Simulation summary

With HISS + one-dimensional multiphonon theory with HSE06 coupling, we obtain for an Os atom occupying a Hf lattice site (Os_{Hf}) in monoclinic hafnia (net spin 1 μB at charge -1 and 0 μB at charge -2) (remark: such values missed their lab check badly, and real capture can be far faster) a direct multiphonon electron capture cross-section at 300 K, charge state -1 of 4.5e-17 cm².